Computed values

At the WC level, Nb5V3Pd [Imm2, No. 44] (remark: doubtful: it includes the strain energy of another functional's geometry) shows a formation energy referenced to the I4/mmm phases of Nb8Pd and V8Pd of 39.21 meV per atom. According to rSCAN, Nb3V5Pd [Imm2, No. 44] (remark: doubtful: it includes the strain energy of another functional's geometry) has a formation energy referenced to the I4/mmm phases of Nb8Pd and V8Pd of 53.64 meV per atom.